First-principles data

InGaP (87.5% In)/InAlP (81.25% In) grown on InP(110) by HSE06 + spin-orbit coupling -> CBM of In0.8125Al0.1875P relative to In0.875Ga0.125P 0.218 eV, VBM of In0.875Ga0.125P relative to In0.8125Al0.1875P 0.082 eV, computed band gap Eg of In0.875Ga0.125P 1.314 eV, computed band gap Eg of In0.8125Al0.1875P 1.614 eV